Calculated properties

Within transition-state theory on ωB97M-V//r²SCAN+rVV10, the reaction O-H* + Hf(MeCp)2Me2 → O-Hf(MeCp)2Me* + CH4 (Hf(MeCp)2Me2 = dimethylbis(methylcyclopentadienyl)hafnium) at a full inhibitor layer of bis(dimethylamino)dimethylsilane (bound by SiMe2(NMe2)2 + H* → SiC4H12N* + C2H7N; 1.7 per nm²) on non-crystalline HfO2 with 6.7 surface OH groups per square nanometer (10 Pa gas pressure, 1.19 nm² cell) (remark: not checked against measurements; crowded by its periodic images; one patch of a glass that a learned potential made; with estimated vibrations) is found to have an Arrhenius activation energy of the reaction from the adsorbed state at 250 °C of 1.62 eV and a base-10 logarithm of the unimolecular rate constant from the adsorbed state in s⁻¹ at 250 °C of -4.3.

a free-standing (101) slab of polar orthorhombic (Pca21) Hf0.5Zr0.5O2 with 8 cation layers (polar axis [001], Hf planes alternating with Zr planes, NH-for-O substitution at a coverage of 1 per 37 Å² on each surface) was studied in one-shot HSE06 on r²SCAN+rVV10 orbitals and geometries (remark: not checked against measurements; includes the effect of the field from its faces' net charge), where its surface excess energy per unit area, averaged over the top and bottom surfaces and referenced to the crystal and free NH3 and H2O at 0 K equals 2.201 J/m2, its relative energy (references: monoclinic P21/c bulk, free NH3 and free H2O, 0 K) equals 698.2 meV per cation and its reaction energy relative to the bare film per O replaced by NH, with NH3 consumed and H2O released (negative if favorable) equals 0.915 eV.

Within DFT-PBEsol, GdScO3 crystallized in a perovskite lattice ((001) film coherently strained by +3% in plane, Cc space group) (remark: not checked against measurements) is found to have a lowest optical phonon frequency at q = 0 (20-atom cell, no non-analytic correction) of 75 cm-1 and a highest optical phonon frequency at q = 0 (20-atom cell, no non-analytical correction) of 635 cm-1.

Within PBE0-D3(BJ)/SMD//B3LYP-D4, the oxidation by aqueous H2O2 of the Si–Si bond in silicon modeled as a SiH2(OH)–SiH3 cluster (3 extra explicit H2O, [etchant] = 1 M, multistep oxidation pathway) (remark: this method missed its lab check; the change with temperature is unreliable) is found to have a log10 k (Eyring, per bond, k in s⁻¹, 80 °C, 1 M etchant) of 0.5.

Within rev-vdW-DF2, H2 on the (321) surface of molybdenum precovered with 16.2 silicon atoms per nm² (slab area 1.11 × 10⁻¹⁴ cm² per cell) is found to have a net adsorbate charge (Bader partitioning of the electron density) of -0.02 e, an adsorption-induced work function change of 0.00 eV and a largest harmonic frequency of the adsorbed species of 4241 cm-1.

Cl_{i} in monoclinic scandium aluminum nitride ScAl7N8 (space group Cm) (ordered alloy) was studied in DFT-HSE06 (remark: a lower state may be missing; not converged with the cell's size; a charge may not be stable; the host's gap may be too narrow; this method missed its lab check), where its ε(+/0) − Ev equals 2.30 eV and its Ec − ε(+/0) equals 3.08 eV.

Within DFT-HSE06, C_{i} in alpha-germanium (spin magnetic moments of 0 and 1 μB in charge states 0 and -1, respectively) (remark: the spin is unsure; a lower electronic state was found; one vibration describes it poorly; such values missed their lab check) is found to have a Huang–Rhys factor on the q = 0 potential energy surface, starting from the q = -1 structure of 56, an effective phonon frequency ħΩ for charge state 0 in the 0/-1 configuration coordinate diagram of 14 meV, a Huang–Rhys factor on the q = -1 potential energy surface, starting from the q = 0 structure of 11 and an effective phonon frequency ħΩ for charge state -1 in the 0/-1 configuration coordinate diagram of 21 meV.

O_{i} in zinc blende aluminium phosphide (space group F-43m) (net charge -2 per defect, number density 1 x 10^20/cm^3, scattering by free charge carriers excluded) was studied in r²SCAN + T-matrix and Boltzmann transport (remark: this method missed its lab check on dopants that give free carriers; the defect's scattering is probably a little low), where its decrease in the lattice contribution to the thermal conductivity at 300 K equals 54 % and its 300 K thermal resistivity rise due to defects equals 11 m K/kW.

the dissociative (e,2e) ionization of gas-phase Lu(OH)3 to OH⁺ and neutral Lu(OH)2 was studied in PBE0-D3(BJ)//ωB97X-D3(BJ) (remark: not checked against measurements), where its Eth (thermochemical, 0 K) equals 17.88 eV.

The recoil ejection of Si(OH) from the surface of Si(111), with one OH on each top Si atom (Si(OH) with 3 Si-Si bonds to the surface given 7.871 eV of translational energy straight out along the normal, its Si starting 2.15 Å under the highest atom, single run in a 1.15 nm² cell at 0 K) was studied in r²SCAN molecular dynamics, where its largest slab-atom displacement at the moment the ejected Si(OH) comes clear equals 1.02 Å.

Within DFT-r2SCAN, an O atom (bonded to 1 In and 2 Ga; 2.68 Å from the defect) at an O vacancy holding one H (charge +1; as H on metal; the missing O was bonded to 3 Ga; nearest metals Ga at 1.8 Å, Ga at 2.2 Å, Ga at 2.3 Å, Ga at 2.8 Å and Ga at 3.4 Å) in amorphous ternary oxide containing indium and gallium in a mole ratio of 1 to 5 (remark: such values missed their lab check; a learned potential made the glass) is found to have a ¹⁷O quadrupole coupling C_Q (eQV_zz/h) of 5.49 MHz and an asymmetry parameter η of the electric field gradient tensor of 0.31.

the gas-phase dissociation GaMe(OtBu) → Ga(OtBu) + CH3 was studied in r²SCAN-D4//ωB97X-D3(BJ) (remark: not checked against measurements), where its bond strength (BDE, 0 K) equals 0.92 eV.